Calculated properties

Calculations on the reaction O-H* + Zr(NMe2)4 → O-Zr(NMe2)3* + HNMe2 (Zr(NMe2)4 = tetrakis(dimethylamido)zirconium) at a full inhibitor layer of bis(dimethylamino)dimethylsilane (bound by SiMe2(NMe2)2 + H* → SiC4H12N* + C2H7N; 2.1 per nm²) on amorphous SiO2 with 4.1 OH per nm² (1.45 nm² cell, gas at 10 Pa) with transition-state theory on rev-vdW-DF2//r2SCAN+rVV10 (remark: not checked against measurements; one patch of a glass that a learned potential made; the slab has a lower form; with estimated vibrations) yield a log10 of the net rate per site in s⁻¹ at 150 °C, ignoring competing reactions of -6.5, a log10 of the net rate per site in s⁻¹ at 250 °C, ignoring competing reactions of -6.3 and a log10 of the net rate per site in s⁻¹ at 350 °C, ignoring competing reactions of -6.1.